DFT results

Formula; System; Method; Remark; Activation barrier (from the adsorbed state) [eV]
TiN(111), with a full layer of O in the places of the next N, and H on one O in three, carrying the product of O-H* + CoCp(CO)2 → O-Co(CO)2* + CpH; reaction Co(CO)2* + H2 → Co(CO)(H2)* + CO, in-plane cell area 0.93 nm²; RPBE//r2SCAN+rVV10; "not checked against measurements; includes a rearrangement of the surface; the precursor's own reaction is doubtful"; 1.30
amorphous HfO2 with 6.7 OH per nm²; "reaction O-[C4H12NSi]* + Hf(OiPr)4 → O-Hf(OiPr)3* + [C4H12NSi]OiPr (Hf(OiPr)4 = tetraisopropoxohafnium) at a full inhibitor layer of bis(dimethylamino)dimethylsilane (bound by SiMe2(NMe2)2 + H* → SiC4H12N* + C2H7N; 1.7 per nm²), 1.19 nm² cell"; optB88-vdW//r2SCAN+rVV10; "not checked against measurements; crowded by its periodic images; one patch of a glass that a learned potential made"; 2.05